Computed values

Compound  System  Theory  Remark  Result
amorphous phase of In-Ga-Zn-O with 10:1:1 cation stoichiometry  hydroxyl's O at interstitial H (charge +1)  LAK ΔSCF on r2SCAN geometries  a learned potential made the glass; some sites aren't minima in HSE06; some sites include a lasting rearrangement of the glass  scatter (1σ) of the core-level O 1s binding-energy shift (over 28 sites) 0.40 eV
amorphous Ga-Zn oxide (Ga:Zn = 2:1)  O atom (of those within 4 Å) whose 1s level changes most at an O vacancy (charge +2)  r2SCAN ΔSCF  not checked against measurements; a learned potential made the glass; some sites include a lasting rearrangement of the glass  scatter (1σ) of the core-level O 1s binding-energy shift (over 34 sites) 0.49 eV
amorphous In-Ga-Zn oxide (In:Ga:Zn = 1:2:1)  hydroxyl's O at an O vacancy holding two H (charge +2)  r2SCAN ΔSCF  a learned potential made the glass; some sites include a lasting rearrangement of the glass  scatter (1σ) of the core-level O 1s binding-energy shift (over 8 sites) 0.42 eV